DFT results

formula  system  theory  remark  (+1/-1) CTL below the CBM (minimum-energy site for each charge, hydridic H only at -1) [eV]
H interstitial in low-density amorphous InGaZnO4 (5.24 g/cm³)  sample #2, 168 atoms  DFT (r2SCAN)  a learned potential made the glass; not checked against measurements; the RPA puts such levels lower in energy  -0.88